NiVO₃ in P1̄, no. 2, (0 0 1) surface plane, outermost layer Ni, subsurface 3 O by r²SCAN+U => local moment on the nickel atoms nearest the surface 1.53 μ_B, local moment on the vanadium atoms nearest the surface 0.72 μ_B
Li₂CuO₂ in C2/m, no. 12, (2 0 1̄) surface plane, outermost layer Li, subsurface O by r2SCAN => local moment on the copper atoms nearest the surface 0.64 μ_B
CoAs₂O₆ in P3̄1m, no. 162, (101̄1) surface plane, outermost layer half a plane of Co, subsurface O by r²SCAN+U => local moment on the cobalt atoms nearest the surface 2.49 μ_B
LiMnPO₄ in Cmcm, no. 63, (0 1 1) surface plane, outermost layer Li, subsurface 4 O, P and 2 Mn by r²SCAN+U => local moment on the manganese atoms nearest the surface 4.11 μ_B